zinc blende AlP, As on the Al site | r²SCAN with HSE06 band edges | max. stable charge state q 2 e | lowest stable net charge 0.00 e
hexagonal La2O3 (P-3m1), interstitial Si | r²SCAN with HSE06 band edges (remark: a further charge may be stable; a lower state may be missing) | max. stable charge state q 4 e | lowest stable net charge 0.00 e
Ga1 Sb1, interstitial Mo atom | HSE06 (remark: a lower state may be missing; a charge may not be stable; this method missed its lab check) | max. stable charge state q 2 e
rutile SnO2 (No. 136), Zn on the Sn site | DD-RSH-CAM | max. stable charge state q 2 e | lowest stable net charge -2 e
4H-SiC, O on the C site, site 2b, first coordination shell 4 × Si, average site–Si distance 1.88 Å | HSE06 (remark: a further charge may be stable) | max. stable charge state q 2 e | lowest stable net charge 0.00 e
rhombohedral Sb2Te3, interstitial Cr atom | HSE06 (remark: a lower state may be missing; a charge may not be stable; a further charge may be stable; this method missed its lab check) | max. stable charge state q 2 e
CuAu-ordered GaAlAs2, Mo on the Al site, atomically ordered alloy | DD-RSH-CAM | max. stable charge state q 1 e | lowest stable net charge -1 e
Al3 N4 Y1 (No. 8), Cr on the Y site, atomically ordered alloy | HSE06 (remark: this method missed its lab check) | max. stable charge state q 2 e | lowest stable net charge -1 e
zinc blende BP (No. 216), S on the P site | HSE06 (remark: a further charge may be stable; this method missed its lab check) | max. stable charge state q 1 e | lowest stable net charge 0.00 e
Hf1 O4 Zr1 (No. 2), P on the Zr site, atomically ordered alloy | DD-RSH-CAM (remark: this method missed its lab check) | max. stable charge state q 1 e | lowest stable net charge -1 e
wurtzite CdS, Cu on the Cd site | r²SCAN+rVV10 with HSE06 band edges (remark: a further charge may be stable; this method missed its lab check) | max. stable charge state q 0.00 e | lowest stable net charge -1 e
alpha-GeSe (No. 62), Br on the Se site | HSE06 (remark: a charge may not be stable; a further charge may be stable; this method missed its lab check) | max. stable charge state q 1 e | lowest stable net charge -1 e
Al7 Ga1 N8 (No. 8), W on the Ga site, atomically ordered alloy | r²SCAN with HSE06 band edges | max. stable charge state q 3 e
c-BAs, F on the As site | DD-RSH-CAM | max. stable charge state q 1 e | lowest stable net charge -1 e
alpha-GeTe (No. 160), As on the Te site | r²SCAN+rVV10 with HSE06 band edges (remark: this method missed its lab check) | max. stable charge state q 0.00 e | lowest stable net charge -1 e
cubic In2O3, H on the O site | HSE06 (remark: a further charge may be stable; this method missed its lab check) | max. stable charge state q 1 e | lowest stable net charge 0.00 e
HfO2 (Pca21), La on Hf's site | r²SCAN with HSE06 band edges (remark: this method missed its lab check) | max. stable charge state q 1 e | lowest stable net charge -1 e
Si2ON2 (Cmc21), interstitial Mo | HSE06 (remark: a lower state may be missing; a further charge may be stable; this method missed its lab check) | max. stable charge state q 3 e
zinc-blende GaAs (F-43m), interstitial Mg | DD-RSH-CAM (remark: a lower state may be missing; a further charge may be stable; this method missed its lab check) | max. stable charge state q 2 e | lowest stable net charge 0.00 e
beta-Si3N4, Cd on the Si site | HSE06 (remark: a further charge may be stable) | max. stable charge state q 0.00 e | lowest stable net charge -2 e
2H-WS2, interstitial Na atom | HSE06 (remark: a lower state may be missing; this method missed its lab check) | max. stable charge state q 1 e | lowest stable net charge 0.00 e
cubic SrTiO3, Cr on the Ti site | DD-RSH-CAM (remark: a further charge may be stable; this method missed its lab check) | max. stable charge state q 2 e | lowest stable net charge -1 e
h-BN (P63/mmc), Se on N's site | DD-RSH-CAM (remark: this method missed its lab check) | max. stable charge state q 1 e | lowest stable net charge -1 e
zinc-blende InSb (F-43m), interstitial P | r²SCAN+rVV10 with HSE06 band edges (remark: a lower state may be missing; this method missed its lab check) | max. stable charge state q 1 e | lowest stable net charge 0.00 e
Si2CN4 (Aea2), P on N's site, on the 8b site with 1 C neighbours at a mean 1.21 Å | r²SCAN with HSE06 band edges (remark: a further charge may be stable) | max. stable charge state q 2 e | lowest stable net charge 0.00 e
alpha-quartz SiO2 (No. 154), Bi on the Si site | DD-RSH-CAM (remark: a further charge may be stable; this method missed its lab check) | max. stable charge state q 1 e | lowest stable net charge -3 e
ferroelectric orthorhombic ZrO2, interstitial Zn atom | r²SCAN with HSE06 band edges (remark: a lower state may be missing; a further charge may be stable) | max. stable charge state q 2 e | lowest stable net charge 0.00 e
Se1 Zn1, Ti on the Zn site | HSE06 (remark: this method missed its lab check) | max. stable charge state q 2 e | lowest stable net charge 0.00 e
B-Nb2O5 (C2/c), interstitial Ru | HSE06 (remark: a lower state may be missing; a charge may not be stable; a further charge may be stable; the carriers may be the host's own; this method missed its lab check) | max. stable charge state q 6 e
Te1 Zn1, interstitial W atom | r²SCAN+rVV10 with HSE06 band edges (remark: a lower state may be missing; a charge may not be stable) | max. stable charge state q 3 e | lowest stable net charge -2 e
rutile MgF2 (No. 136), Si on the Mg site | DD-RSH-CAM (remark: a further charge may be stable) | max. stable charge state q 2 e | lowest stable net charge 0.00 e
Ge, substitutional Ba impurity | r²SCAN with HSE06 band edges (remark: a further charge may be stable; this method missed its lab check) | max. stable charge state q 0.00 e